Simulation summary

Crystal & Symmetry & Case & Theory & Work function [eV] \\
\hline
Sr2Au3Al6 & P-62m & (10-10) surface, 20.6 Å film & SG4 & 3.07 \\
LaRu2Ge2 & I4/mmm & (100) surface, 4.3 Å film & WC & 3.97 \\
Mg3La3PdIn2 & - & (10-10) film, about 13 Å thick (on the ordered crystal's own axes) & optB86b-vdW & 3.21 \\
Y2Ni2Sn & - & (010) slab, with a thickness of about 11 Å & r²SCAN & 3.81 \\